Simulation summary

PBE0@PBE predicts that InGaAlSb3 [Cm] has a theoretical lowest direct band-gap energy E_dir of 1.560 eV.